Q: What does HSE06-D3(BJ)//r2SCAN+rVV10 give for the reaction Sn-O-H* + SiH(NMe2)3 → Sn-O-SiH(NMe2)2* + HNMe2 (next cycle's ligand exchange; following O-H* + SnCl4 → O-SnCl3* + HCl and then O-SnCl3* + H2O → O-SnCl2(OH)* + HCl and then O-SnCl2(OH)* + H2O → O-SnCl(OH)2* + HCl and then O-SnCl(OH)2* + H2O → O-Sn(OH)3* + HCl; the grafted Sn is bonded to one O and one OH of the surface) on α-cristobalite SiO$_2$(101) with a single-silanol density of 4.9 nm⁻² (periodic cell with a 1.63 nm² cross section) (remark: the starting surface has a lower form)?
A: The lowest unoccupied energy level of the product slab with respect to vacuum, without any gaseous by-product is -1.30 eV.